Simulation summary

Calculations on the etch step (*Si)SiBr3 + H2O(g) → *SiH + SiBr3(OH)(g) (H2O breaking the last Si-Si back bond) on H-terminated Si(111) (one H per surface Si atom) (1.15 nm² slab model) with transition-state theory on HSE06-D3(BJ)//r²SCAN+rVV10 (remark: r2SCAN+rVV10 missed its lab check on barriers) yield a log10 reaction rate (s⁻¹ per free site, from gas, 1 Torr, 25 °C) of -26.6, a log10 reaction rate (s⁻¹ per free site, from gas, 1 Torr, 250 °C) of -14.3, a log10 reaction rate (s⁻¹ per free site, from gas, 1 Torr, 600 °C) of -7.5, a log10 of the rate constant in s⁻¹ for reaction from the adsorbed state at 25 °C of -20.9 and a log10 of the rate constant in s⁻¹ for reaction from the adsorbed state at 250 °C of -7.5.

With transition-state theory on HSE06-D3(BJ)//r²SCAN+rVV10, we obtain for the reaction O-SiH(NMe2)2* + NH2 → O-SiH(NMe2)(NMeCH2)* + NH3 (hydrogen abstraction by a radical; following O-H* + SiH(NMe2)3 → O-SiH(NMe2)2* + HNMe2; the grafted Si is bonded to one O of the surface) on α-cristobalite SiO2(101) with a single-silanol surface concentration of 4.9 × 10¹⁴ cm⁻² (lateral cell size 1.63 nm²) (remark: not checked against measurements; depends by tenths of an eV on whether the radical is hydrogen-bonded; depends on whether the radical takes a hydrogen bond) a log10 reaction rate (s⁻¹ per free site, from the gas, 1 Torr, 100 °C) of 3.1, a log10 reaction rate (s⁻¹ per free site, from the gas, 1 Torr, 200 °C) of 3.1, a log10 reaction rate (s⁻¹ per free site, from the gas, 1 Torr, 300 °C) of 3.1, a log10 reaction rate (s⁻¹ per free site, from the gas, 1 Torr, 400 °C) of 3.1, a log10 of the rate constant (s⁻¹) for reaction from the adsorbed state at 100 °C of 10.5 and a log10 of the rate constant (s⁻¹) for reaction from the adsorbed state at 200 °C of 10.9.